DFT results

Within r2SCAN+rVV10, double-layer CrCuP2S6 is found to have a work of separation of 0.281 J/m^2, an interlayer shear force constant per unit area of 14.0 GPa/nm and a vertical distance between the layers' facing surface atoms of 3.12 Å. Within r2SCAN+rVV10, CoSi2(110) (Fm-3m) deposited on MoTe2(0001) (P63/mmc) (remark: this method failed a lab check: work of separation) is found to have a work of separation of 0.553 J/m^2. R-3m Bi2Te3(0001) on Pm-3m TlBr(110) was studied in r2SCAN+rVV10, where its work of separation equals 0.283 J/m^2, its d_min (film–substrate) equals 3.51 Å and its dipole potential step across the interface equals -0.192 eV. Within r2SCAN+rVV10, TaN(10-10) (P-6m2) deposited on Ca4Bi2O(001) (I4/mmm) (remark: this method failed a lab check: work of separation) is found to have a work of separation of 0.897 J/m^2. Within r2SCAN+rVV10 with HSE06 band edges, Cu2MgSiSe4(110) (Pmn21) grown on HfS2(0001) (P-3m1) is found to have a VBO (Cu2MgSiSe4 − HfS2) of 1.04 eV and a CBO (Cu2MgSiSe4 − HfS2) of 1.31 eV. Al3Ta on amorphous Al2O3 was studied in r2SCAN meta-GGA (remark: a learned potential made the glass; this method failed a lab check: effective work function on HfO₂), where its Φm,eff equals 3.68 eV. Within HSE06 with spin-orbit coupling where it matters, at 300 K, AsBe2Ge2P3 (C2, #5) is found to have a HSE06 electron DOS mass of 0.61 m₀. CdAs2O6(10-10) (P-31m) grown on Al2O3(01-12) (R-3c) was studied in r2SCAN+rVV10 with HSE06 band edges, where its VBO (CdAs2O6 − Al2O3) equals -0.297 eV and its CBO (CdAs2O6 − Al2O3) equals -4.27 eV.